We ran hybrid DFT (HSE06) on a single oxygen vacancy with an added SH unit near the amorphous Al2O3/amorphous InGaZnO4 heterointerface (0.2 angstroms inside the InGaZnO4 (amorphous) from interface 1) (remark: one site in one model; the glass itself may hold the carrier; the passivant doesn't stay bonded at the defect; this method missed its lab check) and found that its ε(+4/+3) − E_VBM, a-InGaZnO4 is 0.75 eV and its ε(+3/+1) − E_VBM, a-InGaZnO4 is 1.98 eV.

We ran DFT (r2SCAN) on near-interfacial O_i defect in an a-SiO2/a-InGaZnO4 stack (3.2 Å into the amorphous InGaZnO4 from interface 2, bonded to 2 In + 1 O at charge +1, bonded to 3 In + 1 Zn at charge -2) (remark: one site in one model; the glass itself may hold the carrier; includes a wider rearrangement of the stack; the same calculation in HSE06 missed its lab check) and found that its ε(+1/0) − E_VBM, a-InGaZnO4 is 0.56 eV and its ε(0/-2) − E_VBM, a-InGaZnO4 is 1.34 eV.

When near-interface oxygen vacancy in a-HfO2/a-InGaZnO4 (z = 1.8 Å into a-HfO2 (z = 0 at interface 1), bonding neighbors: 3 Hf) is calculated with TASK (remark: one site in one model; one charge is only metastable; a charge may be bound only by the small cell; a lower structure may be missing; the same calculation in HSE06 missed its lab check), the ε(+2/0) − E_VBM, a-InGaZnO4 is 3.42 eV.